First-principles data

near-interfacial V_O defect with one N atom added, a-Al2O3 on a-InGaZn4O7, 1.0 Å into the amorphous InGaZn4O7 from interface 1; TASK (remark: one site in one model; the glass itself may hold the carrier; includes a wider rearrangement of the stack; the same calculation in HSE06 missed its lab check); Fermi level above the amorphous InGaZn4O7 VBM at which charge states +3 and +2 have equal formation energy: 0.47 eV; Fermi level above the amorphous InGaZn4O7 VBM at which charge states +2 and 0 have equal formation energy: 0.25 eV; Fermi level above the amorphous InGaZn4O7 VBM at which charge states +2 and -1 have equal formation energy: 0.30 eV